First-principles data

1. amorphous InGaZnO4 generated with a cooling rate of 270 K/ps, O atom (bonded to 1 In, 1 Ga and 2 Zn at 1.88 to 2.45 Å), no defects, quench #1: r²SCAN with semicore states (remark: such values missed their lab check; a learned potential made the glass) quadrupole coupling C_Q of ¹⁷O 5.58 MHz
2. cubic W (space group Pm-3n), Ru solute: r2SCAN (remark: this method missed its lab check on differences between solutes) equilibrium activation energy of diffusion by vacancies, from its most stable site 6.78 eV
3. (110)-oriented rock-salt SrO/BaO superlattice, 2 and 2 cation planes in turn, stress-free, space group Pmmn, pseudocubic axes a ≤ b: r²SCAN+rVV10 (remark: this method missed its lab check) soft-mode frequency along a 72 cm-1, soft-mode frequency along b 72 cm-1, soft-mode frequency along c 141 cm-1, soft-mode share of the ionic permittivity along a 0.22, soft-mode share of the ionic permittivity along b 0.22, soft-mode share of the ionic permittivity along c 0.86
4. Si(001)(2×1)-H, band of the wag of GeH2 bonded to two Si (mixed with the twist of GeH2 bonded to two Si; one mode per cell) at the reacting site before the step H* + H* → H2(g) (with both atoms from the first of two neighbouring top atoms that aren't dimerised (SiH-H and GeH-H); each site atom also has an outer H), 2.4 nm² supercell: r²SCAN+rVV10 share of the named motion in the band 76 %
5. reaction Mo(PhEt)2* + O* → Mo(PhEt)* + cyclo[C(CH2CH3)CHCH(O)CHCHCH]* on Mo(111), PhEt: ethylbenzene: RPBE//rev-vdW-DF2 (remark: this method puts whole depositions too far uphill) reaction energy (each species adsorbed separately) -2.34 eV
6. clean ruthenium (0001) surface, reaction C6H6N* + H2O → aniline + OH* at a full inhibitor layer of aniline (bound by aniline → C6H6N* + ½ H2; 1.9 per nm²), supercell area 1.57 nm², p_gas = 10 Pa: transition-state theory on r²SCAN+rVV10 (remark: this method missed its lab check on layers' densities and losses) Arrhenius activation energy of the reaction from the adsorbed state (250 °C) 0.01 eV, log10 of the prefactor of the reaction from the adsorbed state in s⁻¹ (250 °C) 13.0, log10 of the rate constant of the reaction from the adsorbed state in s⁻¹ (250 °C) 13.0, log10 of the reverse rate constant in s⁻¹ (250 °C) 12.7, Arrhenius activation energy of desorption of the gaseous product (250 °C) 3.12 eV, log10 of the prefactor of desorption of the gaseous product in s⁻¹ (250 °C) 19.7
7. amorphous SiO2 surface with an OH density of 4.1 nm⁻², reaction O-H* + Hf(OiPr)4 → O-Hf(OiPr)3* + iPrOH (Hf(OiPr)4 = tetraisopropoxohafnium) at a full inhibitor layer of (dimethylamino)trimethylsilane (bound by SiMe3(NMe2) + H* → SiC3H9* + C2H7N; 2.8 per nm²), supercell area 1.45 nm², p_gas = 10 Pa: transition-state theory on rev-vdW-DF2//r²SCAN+rVV10 (remark: not checked against measurements; one patch of a glass that a learned potential made; the slab has a lower form; with estimated vibrations) log10 of the net rate per site in s⁻¹, ignoring competing reactions (150 °C) -15.8, log10 of the net rate per site in s⁻¹, ignoring competing reactions (250 °C) -14.1, log10 of the net rate per site in s⁻¹, ignoring competing reactions (350 °C) -12.8
8. β-Si3N4, Mn substitutional on Si, charge -1, spin 2, about Cs symmetry, nucleus: N with 2 Si at 1.69 to 1.70 Å and 1 Mn at 1.85 Å, 1.85 Å from the atom with the most spin: HSE06 isotropic ¹⁴N hyperfine coupling a -4.53 MHz, axial ¹⁴N hyperfine coupling b (A∥ = a + 2b) -1.08 MHz, quadrupole coupling eQVzz/h of ¹⁴N -2.34 MHz, field-gradient asymmetry η 0.26, net spin on the atom (in its Voronoi cell) -0.016 electrons, net s spin on the atom (in its PAW sphere) -0.007 electrons